Compound & Case & Functional & Remark & log10 prefactor (s⁻¹, incl. ZPE term, 900 °C) \\
\hline
porous organosilicate glass (SiCOH) with two methyl groups to three Si (modelled as Si27C18O45H54) & reaction Si-CH3 + CH3OH → Si-OCH3 + CH4 of one molecule with one Si-CH3 bond, at one 1.85 Å bond picked for a low product, with the attacked Si bonded to 3 O and 1 C, and the leaving C to 3 H and 1 Si at angles of 111°, 111° and 112° to the bond & transition-state theory on r²SCAN+rVV10 & not checked against measurements; the glass is a bond-switching model; no tunnelling or back reaction & 11.5 \\